{"formula": "CdAu5Al", "sg": "P4/mmm", "xc": "DFT (PBEsol)", "remark": "without LO-TO splitting", "highest optical phonon frequency at Γ [cm⁻¹]": 306}
{"formula": "Sn2CuAu2Co", "sg": "Immm, No. 71", "xc": "DFT (r2SCAN)", "remark": "not the ground state; doubtful; without LO-TO splitting", "highest optical phonon frequency at Γ [cm⁻¹]": 189}
{"formula": "Ru3As7P5", "sg": "P1, No. 1", "case": "[010] axis strained uniaxially by +3%", "xc": "DFT (r2SCAN)", "remark": "without LO-TO splitting", "highest optical phonon frequency at Γ [cm⁻¹]": 419}
{"formula": "InCo2Hf", "sg": "Fm-3m, No. 225", "xc": "hybrid DFT (HSE06)", "remark": "doubtful; without LO-TO splitting", "highest optical phonon frequency at Γ [cm⁻¹]": 199}
{"formula": "RhRuP", "sg": "F-43m, No. 216", "xc": "BLYP", "remark": "without LO-TO splitting", "highest optical phonon frequency at Γ [cm⁻¹]": 298}
{"formula": "Cu3Ga", "sg": "Pm-3m, No. 221", "xc": "PET-OMAD-S (machine-learned potential)", "remark": "without LO-TO splitting", "highest optical phonon frequency at Γ [cm⁻¹]": 224}
{"formula": "Al3PdCa2", "sg": "R-3m, No. 166", "xc": "DFT (PBEsol)", "remark": "without LO-TO splitting", "highest optical phonon frequency at Γ [cm⁻¹]": 349}
{"formula": "Pb3SnSTe3", "sg": "Pmm2, No. 25", "xc": "MACE-MPA-0 (machine-learned potential)", "remark": "without LO-TO splitting", "highest optical phonon frequency at Γ [cm⁻¹]": 187}
{"formula": "MgRh3Ca2", "sg": "R-3m, No. 166", "xc": "DFT (PBEsol)", "remark": "without LO-TO splitting", "highest optical phonon frequency at Γ [cm⁻¹]": 355}
{"formula": "CuPd2Mg3", "sg": "P4/mmm, No. 123", "xc": "PET-OMAD-S (machine-learned potential)", "remark": "without LO-TO splitting", "highest optical phonon frequency at Γ [cm⁻¹]": 283}
{"formula": "zinc-blende magnesium telluride", "xc": "PET-MAD-S 1.6+D3(BJ) (machine-learned potential)", "remark": "without LO-TO splitting", "highest optical phonon frequency at Γ [cm⁻¹]": 247, "experiment": "MgTe (phase not stated): zone-centre TO phonon = 235 cm⁻¹ (300 K, Raman spectroscopy)"}
{"formula": "Sb4AlNAs4", "sg": "I-4, No. 82", "xc": "DFT-LDA", "remark": "without LO-TO splitting", "highest optical phonon frequency at Γ [cm⁻¹]": 388}
{"formula": "In5P2As3", "sg": "Imm2", "xc": "GFN1-xTB (tight binding)", "remark": "without LO-TO splitting", "highest optical phonon frequency at Γ [cm⁻¹]": 337}
{"formula": "Zr2VB4", "sg": "Immm", "case": "-2.4% biaxial strain in the (001) plane", "xc": "DFT (r2SCAN)", "remark": "without LO-TO splitting", "highest optical phonon frequency at Γ [cm⁻¹]": 898}
{"formula": "Sn5Ni4Ge3", "sg": "P-43m, No. 215", "case": "[001] axis strained uniaxially by +1.6%", "xc": "DFT (PBEsol)", "remark": "without LO-TO splitting", "highest optical phonon frequency at Γ [cm⁻¹]": 218}
{"formula": "Ca2NaKBr6", "sg": "R3, No. 146", "xc": "MACE-MPA-0+D3(BJ) (machine-learned potential)", "remark": "without LO-TO splitting", "highest optical phonon frequency at Γ [cm⁻¹]": 198}